First-principles data

* Cu3In2Bi (space group No. 38), at 10 GPa: GGA-PBEsol density of states within about 0.2 eV of the Fermi level 0.322 states/eV per atom
* B3N2As (space group No. 155): LDA (remark: doubtful: it includes the strain energy of another functional's geometry) formation energy -0.6 eV/atom
* FePt2Pd6 (space group No. 12): MACE-MPA-0 (machine-learned potential) bulk modulus 185 GPa
* Ti3NbAl8 (space group No. 8), [010] axis strained uniaxially by -1%: GGA-PBEsol density of states within about 0.4 eV of the Fermi level 0.450 states/eV per atom, energy relative to the unstrained cell 0.886 meV/atom, uniaxial stress, positive in tension -1.668 GPa
* InGaB2As4 (space group No. 8): GGA-PBEsol transverse speed of sound in a polycrystal 3.187 km/s, elastic Debye temperature 395.8 K
* In4SnTe4 (space group No. 205): r²SCAN formation energy -0.4 eV/atom
* Zn3SnO (space group No. 221): HSE calculated band gap 0.0 eV
* MnPd5Co6 (space group No. 65): PET-OMat-S (machine-learned potential) formation energy 0.1 eV/atom